First-principles data

Task: estimate the hybrid DFT (HSE06) result for intermetallic Mg3RhGa2 [Immm] ([100] axis strained by +2%, remaining dimensions unchanged) (remark: doubtful: it relaxed to a cell whose proportions differ from the given one's by over 8%).
Answer: lowest ω_opt(Γ) (< 0 if imaginary) 74.57 cm^-1

Task: estimate the SevenNet-0 (machine-learned potential) result for intermetallic SrCaPt2Ga [Imm2] (under biaxial strain of -1.5% in the (010) plane, other dimensions fixed).
Answer: lowest ω_opt(Γ) (< 0 if imaginary) 57.58 cm^-1

Q: What does DFT (r2SCAN) give for SrBa2Br5Cl [Cm]?
A: The lowest ω_opt(Γ) (< 0 if imaginary) is 50.56 cm^-1, the mean high-frequency relative permittivity is 3.035 and the zero-frequency electronic refractive index (directional average) is 1.742.

Task: estimate the DFT (PBEsol) result for K2BeGeTe4 [I-4] (under biaxial strain of +3% in the (001) plane, other dimensions fixed).
Answer: lowest ω_opt(Γ) (< 0 if imaginary) 29.36 cm^-1, mean high-frequency relative permittivity 7.972 and zero-frequency electronic refractive index (directional average) 2.823